{"formula": "BaCaHf2O6", "sg": "I4mm", "xc": "DFT-LDA", "unit cell dimension a [Å]": 5.756, "lattice parameter c [Å]": 8.292, "density ρ [g/cc]": 7.621, "mean nearest-neighbor separation [Å]": 2.131}
{"formula": "YB6 (yttrium hexaboride)", "sg": "Pm-3m, #221", "case": "on the lattice of LaB6", "xc": "GGA-PBEsol", "D(E) averaged from about 0.2 eV below to about 0.2 eV above EF [states/eV per atom]": 0.124}